MoN (space group P63/mmc), on the lattice of NbN; PET-MAD-S 1.6 (machine-learned potential); lowest ω$_{opt}$(Γ) (< 0 if imaginary): 138.7 cm⁻¹
Pb3HfNb2O9 (space group Cmmm); BLYP; ΔH$_f$: -2.3 eV per atom